Calculated properties

## copper dialuminide (CuAl2) (I4/mcm), one Ar atom captured by the Al monovacancy, Ar next to 11 Al and 4 Cu
r²SCAN results
remark: rough, from a coarse k-mesh
relaxation volume: 17.1 Å3

## carbon adatom on the (10-11) surface of ruthenium
rev-vdW-DF2 results
net Bader charge of the adsorbate: -0.77 e
adsorbate-induced work function change, one adsorbate per 0.93 nm²: 0.06 eV
highest harmonic wavenumber of the adsorbate: 541 cm^-1

## amorphous In-Zn oxide (In:Zn = 1:1), O atom (bonded to 3 In and 1 Zn; 2.59 Å from the defect) at an O vacancy holding two H (charge +2; as one H on metal and a hydroxyl; the missing O was bonded to 2 In and 1 Zn; nearest metals Zn at 1.9 Å, In at 2.0 Å, In at 2.3 Å, In at 3.2 Å and In at 3.4 Å)
HSE06 on r2SCAN geometries results
remark: such values missed their lab check; a learned potential made the glass
¹⁷O quadrupolar coupling constant C_Q: -2.62 MHz

## isolated neutral Li–Kr atom pair, lowest electronic state found
scalar-relativistic r2SCAN results
energy of the HOMO with the atoms 0.35 Å apart: -3.06 eV
energy of the HOMO with the atoms 0.4 Å apart: -2.77 eV
energy of the HOMO with the atoms 0.45 Å apart: -2.60 eV
energy of the HOMO with the atoms 0.5 Å apart: -2.55 eV
energy of the HOMO with the atoms 0.6 Å apart: -2.59 eV
energy of the HOMO with the atoms 0.7 Å apart: -2.76 eV

## In at the Cu(111)/Ru(0001) coincidence interface, one solute atom per 0.72 nm², matched at 13:12 surface cells, rotated by 16.1°, Ru strained by -2.7% and -2.7%
RPBE results
remark: not checked against measurements; an idealized interface, with no sites tried inside the Ru
impurity segregation energy from substitutional solution in bulk copper, energetically most favourable site (negative if bound): -0.34 eV

## Pt3In7 (Im-3m), r2SCAN structure
r2SCAN + spin-orbit coupling + Boltzmann transport with a constant mean free path results
remark: the same calculation in r2SCAN missed its lab check; the mean Hall coefficient's sign depends on the scattering that is assumed
295 K ordinary Hall coeff. (low field, − for electrons, + for holes): 2.31 ×10⁻¹⁰ m³/C

## gas-phase dissociation AlMe(vinyl) → AlMe + C2H3
PBE0-D3(BJ)//ωB97X-D3(BJ) results
remark: not checked against measurements
BDE at 0 K: 2.31 eV

## NiCl2(10-14) with a single extra NiCl2 formula unit, reaction Ni* + 2 Cl* + TMEDA(g) → NiCl2(TMEDA)(g) (TMEDA = tetramethylethylenediamine) at the added Ni atom (originally bonded to 4 Cl), 1.44 nm² cell
HSE06-D3(BJ)//r2SCAN+rVV10 results
remark: not checked against measurements
overall ΔE per removed atom: -0.90 eV

## corundum (aluminium oxide), H interstitial (H(i)), charge -1, no free-carrier scattering, averaged over directions
PBEsol (partly with r2SCAN force constants) + T-matrix and Boltzmann transport results
remark: the same calculation in r2SCAN missed its lab check on dopants that give free carriers; the defect's scattering is probably a little low
defect concentration for a 10% reduction in lattice thermal conductivity at room temperature: 7.3e+19 cm⁻³

## 4H-silicon carbide, As substitutional on Si paired with the N interstitial (As(Si)–N(i)), 4H polytype, charge 0, on the Si site with 4 C at 1.89 to 1.90 Å, atom: As with 4 C at 1.88 to 1.93 Å, part of the defect
r²SCAN results
ground-state Bader charge of As: 1.33 e

## the gas-phase reaction cyclo[C(CH2CH3)(SiH3)CHCHCHCH] → cyclo[CH(CH2CH3)CHCHCHCH] + SiH2
ωB97M-V//PBE0-D3(BJ) results
remark: not checked against measurements
enthalpy of reaction at 298 K: 240.3 kJ mol⁻¹

## gas-phase reaction ScCp2(iPr) → ScCp2 + iPr
PBE0-D3(BJ) results
remark: not checked against measurements
bond dissociation enthalpy, ΔH_298: 210.8 kJ mol⁻¹
entropy of reaction, ΔS_rxn (T = 298 K, P = 1 bar): 214 J/(mol K)